PBE0-D3(BJ)/SMD//B3LYP-D4 predicts that the aqueous oxidation of the Si-Si bond of SiF3-SiH2OH (a cluster model of silicon) by H2O2 (3 further explicit waters, etchant at 1 mol/L, multistep oxidation) (remark: this method missed its lab check; in ωB97M-V/SMD it lies below a neighboring minimum, so is no barrier from that side) has a G(TS2) − G(separated reactants) for H transfer at 25 °C of 18.5 kJ/mol.
r²SCAN-D4/SMD//B3LYP-D4 predicts that the aqueous cleavage of the Si-Ge bond of Si(GeH3)3-GeH3 (a cluster model of SiGe) by NH2O⁻ (3 further explicit waters, etchant at 1 mol/L, associative path) (remark: this method missed its lab check; no saddle was found, so a constrained structure stands in for it) has a G_rel(TS2) at 25 °C (Si–Ge bond rupture, isolated reactants = 0) of 50.6 kJ/mol.